compound & space group & method & theoretical band gap [eV] \\
\hline
MnRhIr₆ & No. 123 & HSE06 hybrid DFT & 0.00 \\
C₆H₁₄Cl₄N₄ & No. 58 & r²SCAN+rVV10 & 4.07 \\
La(SeO₃)F & No. 2 & r2SCAN meta-GGA & 4.78 \\
W2Co3Si & P63/mmc & r2SCAN meta-GGA & 0.00 \\